DFT results

| Formula | Space group | Theory | Result |
|---|---|---|---|
| LiMg4Au5Ge5 | I-4 | DFT-PBEsol | E_form -0.4 eV atom⁻¹ |
| InTeI | R3m | r2SCAN+rVV10 | electron density-of-states effective mass 0.49 m₀; smallest principal value of the conduction-band effective mass tensor 0.24 m₀; maximum directional electron effective mass 0.25 m₀; energy of the next band above the CBM at the same k-point, relative to the CBM 3.06 eV; DOS effective mass md* for holes 2.58 m₀; minimum eigenvalue of the hole effective-mass tensor 0.73 m₀ |
| CsAuSe4 | C2/m | DFT-HSE06 | calculated direct gap Eg^dir 1.54 eV |
| scandium(III) hydride (ScH3) | Pm-3n | DFT-r2SCAN | E_form -0.5 eV atom⁻¹ |